Calculated properties

* clean (100) surface of TiN, surface Ti atom (bonded to 5 N, and to F of the adsorbate; 0.1 Å above the adsorbate-free surface's top heavy atom; one of 2 alike) beside reacted F2 (split into 2 × F (on Ti)), coverage 0.86 per nm²: r2SCAN+rVV10 (remark: other products may be lower) shortest Ti–N bond length 2.13 Å, largest bonded Ti–N distance 2.27 Å, Ti–F bond length to the adsorbate 1.80 Å